{"formula": "Ge/AlAs0.5625P0.4375 on GaAs(110)", "xc": "HSE06 + spin-orbit coupling", "remark": "this method failed a lab check: barrier for electrons", "electron barrier from the first layer into the second [eV]": -0.119}
{"formula": "cubic CaSe(100)/orthorhombic KAuO2(010)", "xc": "r²SCAN+rVV10", "work of separation [J/m²]": 0.204, "shortest distance across [Å]": 3.49, "interface dipole [eV]": 0.645}
{"formula": "orthorhombic InVO4(011)/hexagonal ZnO(11-20)", "xc": "r²SCAN+rVV10", "work of separation [J/m²]": 1.05, "shortest distance across [Å]": 1.99, "interface dipole [eV]": 1.03}
{"formula": "R-3c Al2O3(01-12) on I-42d CuBS2(101)", "xc": "r²SCAN+rVV10", "work of separation [J/m²]": 0.766, "shortest distance across [Å]": 1.39, "interface dipole [eV]": -1.07}
{"formula": "P-3m1 MgO2H2(0001) on P63mc CdS(0001)A", "xc": "r²SCAN+rVV10", "work of separation [J/m²]": 0.401, "shortest distance across [Å]": 2.32, "interface dipole [eV]": -1.33}
{"formula": "cubic NaCl(100)/β-KBiS2(10-11) interface", "xc": "r²SCAN+rVV10 with HSE06 band edges", "valence offset (film less substrate) [eV]": -2.76, "conduction offset (film less substrate) [eV]": 2.24}
{"formula": "VS2/monolayer TiS3 contact", "xc": "r²SCAN+rVV10", "unrelaxed work of separation [J/m²]": 0.309, "spacing [Å]": 3.29, "work function of the contact [eV]": 5.67, "change of vacuum level on adding the sheet [eV]": -0.139}
{"formula": "cubic PbTe(100)/orthorhombic Ba2ZnSb2(010)", "xc": "r²SCAN+rVV10", "work of separation [J/m²]": 0.606, "shortest distance across [Å]": 3.20, "interface dipole [eV]": 1.36}
{"formula": "cubic CoAl(100)/tetragonal Ta2Ni(211)", "xc": "r²SCAN+rVV10", "work of separation [J/m²]": 6.73, "shortest distance across [Å]": 2.30, "contact potential [eV]": 0.133}
{"formula": "HfNF", "sg": "P21/m", "case": "species: O2, start: crystal", "xc": "r2SCAN", "remark": "the crystal is unstable", "energy given off on taking up O2 [eV per molecule]": 7.86}
{"formula": "fcc Al(100) on a cubic SrMnO3(100) substrate", "xc": "r²SCAN+rVV10 with HSE06 band edges", "remark": "this method failed a lab check: a barrier's change between two metals on one substrate", "electron barrier [eV]": 0.00900, "hole barrier [eV]": 1.94}
{"formula": "tetragonal Sr2ZnN2(001)/rhombohedral MoS2(0001)", "xc": "r²SCAN+rVV10", "work of separation [J/m²]": 0.727, "shortest distance across [Å]": 3.19, "interface dipole [eV]": -2.93}
{"formula": "rock-salt KF(100)/monoclinic Sc2Si2O7(110) interface", "xc": "r²SCAN+rVV10 with HSE06 band edges", "valence offset (film less substrate) [eV]": -2.01, "conduction offset (film less substrate) [eV]": 0.00309}
{"formula": "Pmc21 ScAlN2(110) [wurtzite (10-10)] on F-43m SiGe(110)", "xc": "r²SCAN+rVV10", "work of separation [J/m²]": 1.79, "shortest distance across [Å]": 1.78, "interface dipole [eV]": -2.17}
{"formula": "cubic HfW2(111)/hexagonal K3Sb(0001)", "xc": "r²SCAN+rVV10", "shortest distance across [Å]": 2.83, "interface dipole [eV]": 3.88}
{"formula": "PbMg2O4", "sg": "Imma", "xc": "r2SCAN", "calculated least direct gap [eV]": 1.71}